First-principles data

## clean ruthenium (0001) surface, reaction MoCl5 → MoCl4* + Cl* at a full inhibitor layer of bis(dimethylamino)dimethylsilane (bound by SiMe2(NMe2)2 → SiC6H17N2* + ½ H2; 1.9 per nm²), 1.57 nm² periodic slab, gas held at 10 Pa
transition-state theory on rev-vdW-DF2//r2SCAN+rVV10 results
remark: not checked against measurements; an unconfirmed saddle; the adsorbed precursor is ionized, so this holds only at about one per cell; the inhibitors move aside, over an unknown barrier; with estimated vibrations
common logarithm of the net per-site reaction rate in s⁻¹ at 250 °C, competition from other reactions ignored: 4.1
common logarithm of the net per-site reaction rate in s⁻¹ at 400 °C, competition from other reactions ignored: 4.1
common logarithm of the net per-site reaction rate in s⁻¹ at 550 °C, competition from other reactions ignored: 4.0

## clean TiN(100), reaction [CH3S]* + Ru(EtCp)2 → EtCp* + [CH3S]Ru(EtCp) (Ru(EtCp)2 = bis(ethylcyclopentadienyl)ruthenium) at a full inhibitor layer of methanethiol (bound by MeSH → CH3S* + ½ H2; 6.2 per nm²), 1.78 nm² periodic slab, gas held at 10 Pa
transition-state theory on r2SCAN+rVV10 results
remark: not checked against measurements; from a constrained structure, not a true saddle; the final products' energy is unknown; with estimated vibrations
common logarithm of the net per-site reaction rate in s⁻¹ at 150 °C, competition from other reactions ignored: -64.8
common logarithm of the net per-site reaction rate in s⁻¹ at 250 °C, competition from other reactions ignored: -52.6
common logarithm of the net per-site reaction rate in s⁻¹ at 350 °C, competition from other reactions ignored: -44.3

## bare Mo(110), reaction Hf(NEtMe)4 → C12H31HfN4* + H* (by C-H scission; Hf(NEtMe)4 = tetrakis(ethylmethylamido)hafnium), 1.12 nm² cell, gas at 10 Pa
transition-state theory on rev-vdW-DF2//r2SCAN+rVV10 results
remark: this method missed its lab check on sticking probabilities; crowded by its periodic images
common logarithm of the net per-site reaction rate in s⁻¹ at 150 °C, competition from other reactions ignored: 4.1
common logarithm of the net per-site reaction rate in s⁻¹ at 250 °C, competition from other reactions ignored: 4.1
common logarithm of the net per-site reaction rate in s⁻¹ at 350 °C, competition from other reactions ignored: 4.0
common logarithm of the net per-site reaction rate in s⁻¹ at 450 °C, competition from other reactions ignored: 4.0

## a-SiO2 with a surface OH coverage of 4.1 per nm², reaction MoOF4 → MoOF3* + F* (opening one of the surface's Si-O bonds), 1.45 nm² periodic slab, gas held at 10 Pa
transition-state theory on r2SCAN+rVV10 results
remark: this method missed its lab check on sticking probabilities; one patch of a glass that a learned potential made; the product can fall back, so it assumes a further step that takes 1 s; the slab has a lower form; with estimated vibrations
common logarithm of the net per-site reaction rate in s⁻¹ at 150 °C, competition from other reactions ignored: 1.9
common logarithm of the net per-site reaction rate in s⁻¹ at 250 °C, competition from other reactions ignored: 0.4
common logarithm of the net per-site reaction rate in s⁻¹ at 350 °C, competition from other reactions ignored: -1.8
common logarithm of the net per-site reaction rate in s⁻¹ at 450 °C, competition from other reactions ignored: -3.5

## clean tungsten (110) surface, reaction [S]* + SiH3(NiPr2) → NiPr2* + [S]SiH3 (SiH3(NiPr2) = (diisopropylamino)silane) at a full inhibitor layer of butanethiol (bound by BuSH → C4H9* + S* + ½ H2; 2.7 per nm²), 1.48 nm² periodic slab, gas held at 10 Pa
transition-state theory on rev-vdW-DF2//r2SCAN+rVV10 results
remark: not checked against measurements; from a constrained structure, not a true saddle; the final products' energy is unknown; with estimated vibrations
common logarithm of the net per-site reaction rate in s⁻¹ at 150 °C, competition from other reactions ignored: -38.2
common logarithm of the net per-site reaction rate in s⁻¹ at 250 °C, competition from other reactions ignored: -31.1
common logarithm of the net per-site reaction rate in s⁻¹ at 350 °C, competition from other reactions ignored: -26.3

## a-Al2O3 with a surface OH coverage of 7.2 per nm², reaction Hf(NEtMe)4 → HfC12H32N4(H)* (in which the surface's O-H bond parts, with what it took from the surface in brackets; Hf(NEtMe)4 = tetrakis(ethylmethylamido)hafnium), 2.22 nm² periodic slab, gas held at 10 Pa
transition-state theory on optB88-vdW//r2SCAN+rVV10 results
remark: r2SCAN+rVV10 missed its lab check on sticking probabilities; includes a surface proton's move; no saddle was found; one patch of a glass that a learned potential made; the product can fall back, so it assumes a further step that takes 1 s; the slab has a lower form
common logarithm of the net per-site reaction rate in s⁻¹ at 150 °C, competition from other reactions ignored: 4.1
common logarithm of the net per-site reaction rate in s⁻¹ at 250 °C, competition from other reactions ignored: 4.0
common logarithm of the net per-site reaction rate in s⁻¹ at 350 °C, competition from other reactions ignored: 2.0
common logarithm of the net per-site reaction rate in s⁻¹ at 450 °C, competition from other reactions ignored: -0.7

## amorphous Si3N4 with 4.3 NH2 and 4.3 NH per nm², reaction N-H* + Ru(PhEt)(Et-chd) → N-Ru(Et-chd)(PhEt·H)* (Ru(PhEt)(Et-chd) = (1-ethyl-1,4-cyclohexadiene)(ethylbenzene)ruthenium) at a full inhibitor layer of acetic acid (bound by AcOH + NH2* → C2H3O2* + NH3; 4.3 per nm²), 1.16 nm² cell, gas at 10 Pa
transition-state theory on ωB97M-V//r2SCAN+rVV10 results
remark: not checked against measurements; crowded by its periodic images; its edge-sharing tetrahedra may be unusually reactive; one patch of a glass that a learned potential made; the product can fall back, so it assumes a further step that takes 1 s; the slab has a lower form; with estimated vibrations
common logarithm of the net per-site reaction rate in s⁻¹ at 150 °C, competition from other reactions ignored: -40.0
common logarithm of the net per-site reaction rate in s⁻¹ at 250 °C, competition from other reactions ignored: -35.3
common logarithm of the net per-site reaction rate in s⁻¹ at 350 °C, competition from other reactions ignored: -32.2

## hydroxylated monoclinic ZrO2(-111), with 4.5 bridging OH per nm², reaction C3H9OSi* + H* → C3H10OSi at a full inhibitor layer of (dimethylamino)trimethylsilane (bound by SiMe3(NMe2) + H* → SiC3H9* + C2H7N; 3.0 per nm²), 1.33 nm² cell
transition-state theory on ωB97M-V//r2SCAN+rVV10 results
remark: r2SCAN+rVV10 missed its lab check on layers' densities and losses; the loss may only thin the layer
common logarithm of the net per-site reaction rate in s⁻¹ at 150 °C, competition from other reactions ignored: -6.3
common logarithm of the net per-site reaction rate in s⁻¹ at 250 °C, competition from other reactions ignored: -1.6
common logarithm of the net per-site reaction rate in s⁻¹ at 350 °C, competition from other reactions ignored: 1.6
common logarithm of the net per-site reaction rate in s⁻¹ at 450 °C, competition from other reactions ignored: 3.9

## amorphous HfO2 with 6.7 OH per nm², reaction O-[C6H11]* + Ru(EtCp)2 → O-Ru(EtCp)* + [C6H11]EtCp (Ru(EtCp)2 = bis(ethylcyclopentadienyl)ruthenium) at a full inhibitor layer of 3-hexyne (bound by hexyne + H* → C6H11*; 2.5 per nm²), 1.19 nm² cell, gas at 10 Pa
transition-state theory on HSE06-D3(BJ)//r2SCAN+rVV10 results
remark: not checked against measurements; an unconfirmed saddle; one patch of a glass that a learned potential made; the separated products may be too high; with estimated vibrations
common logarithm of the net per-site reaction rate in s⁻¹ at 150 °C, competition from other reactions ignored: -41.5
common logarithm of the net per-site reaction rate in s⁻¹ at 250 °C, competition from other reactions ignored: -33.9
common logarithm of the net per-site reaction rate in s⁻¹ at 350 °C, competition from other reactions ignored: -28.8

## W native oxide, modeled as a-WO3 with 4.1 OH/nm², reaction Hf(MeCp)2Me(OMe) → Hf(MeCp)2(OMe)* + Me* (Hf(MeCp)2Me(OMe) = methoxo(methyl)bis(methylcyclopentadienyl)hafnium), 1.46 nm² periodic slab, gas held at 10 Pa
transition-state theory on r2SCAN+rVV10 results
remark: this method missed its lab check on sticking probabilities; a lower path may exist; one patch of a glass that a learned potential made; with estimated vibrations
common logarithm of the net per-site reaction rate in s⁻¹ at 150 °C, competition from other reactions ignored: -5.4
common logarithm of the net per-site reaction rate in s⁻¹ at 250 °C, competition from other reactions ignored: -5.2
common logarithm of the net per-site reaction rate in s⁻¹ at 350 °C, competition from other reactions ignored: -5.0
common logarithm of the net per-site reaction rate in s⁻¹ at 450 °C, competition from other reactions ignored: -5.0

## Cu2O(100) with 5.6×10¹⁴ cm⁻² bridging OH (copper native oxide model), reaction Hf(NMe2)4 → Hf(NMe2)3* + NMe2* (Hf(NMe2)4 = tetrakis(dimethylamido)hafnium) at a full inhibitor layer of bis(dimethylamino)dimethylsilane (bound by SiMe2(NMe2)2 + H* → SiC4H12N* + C2H7N; 1.4 per nm²), 1.43 nm² periodic slab, gas held at 10 Pa
transition-state theory on rev-vdW-DF2//r2SCAN+rVV10 results
remark: not checked against measurements; from a constrained structure, not a true saddle; in the adsorbed product the ligand only bridges to the surface; the product can fall back, so it assumes a further step that takes 1 s; with estimated vibrations
common logarithm of the net per-site reaction rate in s⁻¹ at 150 °C, competition from other reactions ignored: -31.6
common logarithm of the net per-site reaction rate in s⁻¹ at 250 °C, competition from other reactions ignored: -29.1
common logarithm of the net per-site reaction rate in s⁻¹ at 350 °C, competition from other reactions ignored: -27.4